First-principles data

1. lacunar spinel Mo₄AlS₈ (No. 216): HSE06 ε_∞ 9.16, optical refractive index 3.03, birefringence magnitude 0.000, normal-incidence reflectance below the band gap 0.253, α_el 40.9 Å³ per formula unit
2. monoclinic GaAgP₂S₆ (No. 5): r2SCAN+rVV10 and r2SCAN maximum thickness-shear electromechanical coupling coefficient k² 0.1 %, maximum e_31,f 0.12 C m⁻², maximum energy harvesting figure of merit 0.09 GPa
3. monoclinic TiCsBr₃ (No. 12): r2SCAN+U+rVV10 u_rms(Br) along a at 298 K 0.148 Å, r.m.s. amplitude of vibration of bromine parallel to the b axis at 298 K 0.147 Å, rms vibrational amplitude of bromine in the c direction at 298 K 0.161 Å
4. tetragonal BeZnTe₂ (No. 115): r2SCAN+rVV10 and r2SCAN (remark: signs depend on the cell's orientation) e15 component of the piezoelectric stress tensor 0.12 C m⁻², e31 component of the piezoelectric stress tensor 0.10 C m⁻²
5. monoclinic Pb₆S₅ (No. 12), electron transport: r2SCAN+SOC (remark: The undoped crystal's own electrons and holes change the coefficient by 10 μV/K or more up to 10²¹ per cm³ at 300 K, up to 10²¹ at 600 K and up to 10²¹ at 900 K, and the second set's often at heavier doping and lower temperature too. Those values hang on the overlap, and on giving electrons and holes the same relaxation time. r2SCAN can close a real gap. HSE06 gives these bands no gap) S (900 K, doping 1e+18 cm⁻³) -9 μV/K, S (900 K, doping 1e+19 cm⁻³) -10 μV/K, S (900 K, doping 1e+20 cm⁻³) -18 μV/K, S (900 K, doping 1e+21 cm⁻³) -53 μV/K
6. rhombohedral tin disulfide (No. 166), Sn(3d5/2) photoemission peak: HSE06 VBM-referenced binding energy (BE) 482.01 eV
7. rhombohedral ZIS (No. 160): r2SCAN+rVV10 distance between the nearest zinc and sulfur atoms 2.30 Å, distance between the nearest indium and sulfur atoms 2.44 Å
8. cubic lithium tetrafluoroantimonate (No. 198), p-type transport: r2SCAN+SOC (remark: The holes are so heavy that they may hop rather than move in bands, which the calculation assumes) S (300 K, doping 1e+18 cm⁻³) 810 μV/K, S (300 K, doping 1e+19 cm⁻³) 612 μV/K, S (300 K, doping 1e+20 cm⁻³) 413 μV/K, S (300 K, doping 1e+21 cm⁻³) 211 μV/K